Calculated properties

Calculations on Ga₃Al₃P₄As₂ (Pmm2) with PBEsol yield a bulk modulus of 81 GPa.